DFT results

## NbSi₂C₃ (I4̄m2, No. 119)
PET-OMat-S (machine-learned potential) results
lowest optical phonon frequency at Γ (imaginary shown as negative): 167.9 cm^-1

## BiAlPAs (Pmm2, No. 25)
PBEsol results
lowest optical phonon frequency at Γ (imaginary shown as negative): 56.30 cm^-1

## Ga2BSbAs2 (P3m1)
PET-OMAD-S (machine-learned potential) results
lowest optical phonon frequency at Γ (imaginary shown as negative): 50.40 cm^-1

## Li2ScTaS4 (P2/m)
PET-OMAD-S (machine-learned potential) results
lowest optical phonon frequency at Γ (imaginary shown as negative): 119.3 cm^-1

## Mg₃Zn₂Se₅ (C2/m, No. 12)
MACE-MPA-0 (machine-learned potential) results
lowest optical phonon frequency at Γ (imaginary shown as negative): 32.35 cm^-1

## InGaAlN₃ (Cm, No. 8)
PET-OMat-S (machine-learned potential) results
lowest optical phonon frequency at Γ (imaginary shown as negative): 90.41 cm^-1

## HgZnSeTe (R3m, No. 160)
PET-MAD-S 1.6 (machine-learned potential) results
lowest optical phonon frequency at Γ (imaginary shown as negative): 31.42 cm^-1

## zinc-blende CuCl (F4̄3m, No. 216), ε_[001] = +2%, uniaxial
RPBE results
lowest optical phonon frequency at Γ (imaginary shown as negative): 98.21 cm^-1

## ScYAg6 (R-3m)
SevenNet-l3i5 (machine-learned potential) results
lowest optical phonon frequency at Γ (imaginary shown as negative): 30.25 cm^-1

## SnTe₂, ultrathin sheet
PBE results
lowest optical phonon frequency at Γ (imaginary shown as negative): 68.71 cm^-1

## Pb₂SSe (R3̄m, No. 166), under 3 GPa
PET-OMat-S (machine-learned potential) results
lowest optical phonon frequency at Γ (imaginary shown as negative): 55.36 cm^-1

## Fe9PtSn2 (Cmmm)
MACE-MPA-0 (machine-learned potential) results
lowest optical phonon frequency at Γ (imaginary shown as negative): 54.88 cm^-1